Computed values

Within DFT (r2SCAN), Ba2GeO4 (Pnma) is found to have a computed E_gap of 3.5 eV.
Within DFT (r2SCAN), Tl2CeCu2S4 (C2/m) is found to have a computed E_gap of 0.4 eV.
AsTe3 (R-3m) was studied in r2SCAN+rVV10, where its computed E_gap equals 0.0 eV.
CeAgP4O12 (P21/c) was studied in hybrid DFT (HSE06), where its computed E_gap equals 4.3 eV.
Within hybrid DFT (HSE06), AmTe2O5Br (I4/mmm) is found to have a computed E_gap of 3.0 eV.
CsLi3Y2S5 (Cmcm) was studied in DFT (r2SCAN), where its computed E_gap equals 3.0 eV.
K3ReClF6 (P4/mbm) was studied in hybrid DFT (HSE06), where its computed E_gap equals 4.1 eV.
Within r2SCAN+rVV10, C16H14N2O10 (P-1) is found to have a computed E_gap of 1.8 eV.
Within r2SCAN+rVV10, Tl3POS3 (P63) is found to have a computed E_gap of 2.0 eV.
C16H13BrO2 (P21) was studied in r2SCAN+rVV10, where its computed E_gap equals 2.2 eV.
LaCrOS2 (Pnma) was studied in hybrid DFT (HSE06), where its computed E_gap equals 2.0 eV.
Within DFT (r2SCAN), CoInAl4 (Pmma) is found to have a computed E_gap of 0.0 eV.
Within hybrid DFT (HSE06), La3Y13O24 (C2) is found to have a computed E_gap of 5.2 eV.
Within hybrid DFT (HSE06), YAg3Se3 (R-3) is found to have a computed E_gap of 1.6 eV.
ZrGeO4 (I41/a) was studied in GW (G0W0 from r2SCAN), where its computed E_gap equals 6.3 eV.
Within hybrid DFT (HSE06), KCaTaS4 (P21/m) is found to have a computed E_gap of 3.3 eV.